First-principles data

Compound & Symmetry & System & Functional & Remark & Work function Φ [eV] \\
\hline
hexagonal Ru & P6$_3$/mmc, no. 194 & freestanding (0001) thin film (t = 1.71 nm), 8 atomic layers & PBEsol on rescaled r2SCAN geometries & this method missed its lab check on elements' work functions & 5.12 \\